compound	symmetry	system	expt.	functional	remark	result
B27 TiSi	-	(001)-oriented surface, 7.5 Å thick layer	-	DFT (PBEsol)	-	electron work function 4.19 eV
GaAlNAs	P3m1	(11-20) surface, 3.6 Å film	-	DFT (PBE)	-	average nearest-neighbour interatomic distance 1.973 angstrom; film thickness (nucleus to nucleus) 2.903 angstrom; minimum nearest-neighbour distance 1.806 angstrom
cubic SnS2	Fd-3m, no. 227	-	SnS2 (berndtite, P-3m1): band gap = 2.1 eV	HSE06 hybrid DFT	-	calculated band-gap energy 1.98 eV
luzonite-type In3GaAs4	P-43m	-	-	r2SCAN+D3(BJ)	doubtful: it includes the strain energy of another functional's geometry	E_form -0.37 eV/atom